Task: estimate the mBJ result for Na3Ba3AsSb2 in P-62m.
Answer: hole mass (harmonic mean over directions) 0.362 m_e

Q: What does r2SCAN give for a chromium atom occupying a vanadium lattice site (Cr(V)) in tetragonal scheelite bismuth vanadate in I41/a, #88 (1 in 4)?
A: The net spin moment of the cell is 1 μB and the largest spin moment on one atom is 0.816 μB.

Task: estimate the LDA result for PdNi2AuIn6 in Pm, #6 (remark: doubtful: it includes the strain energy of another functional's geometry).
Answer: formation energy -0.3 eV per atom

Task: estimate the PBEsol result for a scandium atom occupying a tantalum lattice site (Sc(Ta)) in C15 TaV2 (25% Sc).
Answer: density of states within about 0.4 eV of the Fermi level 1.543 states/eV per atom

Q: What does r2SCAN give for Zn substituting for Nb (7-fold site) in Nb5Se4 in I4/m (1 in 15)?
A: The density of states within about 0.4 eV of the Fermi level is 0.463 states/eV per atom.

Q: What does r2SCAN give for Ru2NiAl3 in P4/mmm, #123?
A: The density of states within about 0.2 eV of the Fermi level is 0.530 states/eV per atom.

Task: estimate the HSE12 result for a cesium atom occupying a barium lattice site (Cs(Ba)) in Ba2P in Cmce, #64 (1 in 16).
Answer: density of states within about 0.4 eV of the Fermi level 0.374 states/eV per atom

Q: What does HSE06 give for Ge substituting for Ga in Fr2RbGaF6 in Fm-3m (1 in 4)?
A: The lattice constant a is 9.367 Å, the mean distance from the doped site to its 6 nearest neighbours is 1.994 Å and the change in volume per atom is 1.415 %.